DFT results

Task: estimate the DFT-PBEsol result for BaSrPt [No. 216].
Answer: incompressibility 32 GPa

Q: What does BEEF-vdW give for YIr3B2 [No. 191]?
A: The incompressibility is 241 GPa.

Task: estimate the DFT-PBEsol result for Ca3Pd2Au [No. 65].
Answer: incompressibility 61 GPa

Q: What does MACE-MPA-0 (machine-learned potential) give for CaYAgTe3 [No. 63]?
A: The incompressibility is 36 GPa.

Task: estimate the PET-MAD-S 1.6 (machine-learned potential) result for Ti3Ir2CuGaAl2 [Amm2].
Answer: incompressibility 150 GPa

Task: estimate the PET-MAD-S 1.6 (machine-learned potential) result for VMo4Ge3 [No. 140].
Answer: incompressibility 200 GPa

Task: estimate the DFT-r2SCAN result for LuAlTa2O8 [P2].
Answer: incompressibility 204 GPa

Q: What does DFT-r2SCAN give for Li3AcAsP [No. 12]?
A: The incompressibility is 53 GPa.

Q: What does DFT-PBEsol give for CaAs2 [No. 11]?
A: The incompressibility is 50 GPa.

Task: estimate the SevenNet-l3i5 (machine-learned potential) result for Ti3HfCN3 [No. 38].
Answer: incompressibility 262 GPa

Task: estimate the DFT-PBEsol result for YRhZn4 [No. 216].
Answer: incompressibility 124 GPa

Task: estimate the DFT-r2SCAN result for Ni3AgAl2 [No. 123].
Answer: incompressibility 162 GPa